r²SCAN+rVV10 predicts that HfO4Zn2 (No. 227) has an effective mass of electrons of 0.34 m0.
DFT (PBEsol) predicts that Cu2MgSiSeSTe2 (Cm) has an effective mass of electrons of 0.16 m0.
DFT (r2SCAN) predicts that MgPb3Se6Sn2 (No. 156) (remark: doubtful: the gap is so narrow that the bands may be inverted) has an effective mass of electrons of 0.23 m0.
DFT (PBEsol) predicts that NaBiTi2O6 (Imm2) (remark: doubtful) has an effective mass of electrons of 0.91 m0.
DFT (r2SCAN) predicts that ClOTl3 (No. 12) has an effective mass of electrons of 0.36 m0.
DFT (PBEsol) predicts that Mg2Pb3S4Se (No. 160) has an effective mass of electrons of 0.58 m0.
PBEsol+D3 gives Ba3Bi2OSr (No. 71) an effective mass of electrons of 0.13 m0.
optB88-vdW gives AgSr2Te4Y (No. 10) an effective mass of electrons of 0.39 m0.
DFT (PBEsol) gives K3MgZnBiO6 (C2) an effective mass of electrons of 0.42 m0.
BEEF-vdW predicts that Al2B2GaN5 (No. 44) has an effective mass of electrons of 0.53 m0.
DFT (r2SCAN) gives NbO10TaV2 (No. 38) (remark: doubtful) an effective mass of electrons of 1.18 m0.
DFT (r2SCAN) gives Al6BAs7 (R3m) an effective mass of electrons of 0.12 m0.
DFT (r2SCAN) gives BGa5P6 (No. 25) an effective mass of electrons of 0.48 m0.
EV93 predicts that AgInMg2Se4 (No. 121) has an effective mass of electrons of 0.20 m0.
DFT (PBEsol) gives AsO4Sb (No. 88) an effective mass of electrons of 0.57 m0.
hybrid DFT (HSE06) predicts that CsPN2 (Fd-3m) has an effective mass of electrons of 0.40 m0.
hybrid DFT (HSE06) gives Au2Bi2CsK3 (No. 6) an effective mass of electrons of 0.25 m0.
DFT (LDA) gives Br2CaClK (No. 63) an effective mass of electrons of 0.75 m0.
r²SCAN+D3(BJ)-ATM+SOC gives Rb2MgSiS4 (I-42m) (remark: doubtful) an effective mass of electrons of 0.63 m0.
HSE12 gives BaCl2I2Sr (No. 160) (remark: doubtful) an effective mass of electrons of 0.74 m0.
SCAN+rVV10 gives HgMgS2 (No. 26) an effective mass of electrons of 0.19 m0.
DFT (r2SCAN) gives Ba2Ca2O2SeTe (No. 156) an effective mass of electrons of 0.37 m0.
DFT (r2SCAN) gives CsRb3TeHI (Imm2) an effective mass of electrons of 0.46 m0.
PBEsol+D3 predicts that Mg5S4Te (No. 119) has an effective mass of electrons of 0.26 m0.